Simulation summary

Ac₂O₂Se (P3̄m1, no. 164) by r2SCAN+rVV10 -> shear modulus μ 47 GPa, Young's modulus E 120 GPa
TaMn2Fe6 (Imm2) by r²SCAN -> shear modulus μ 93 GPa, Young's modulus E 232 GPa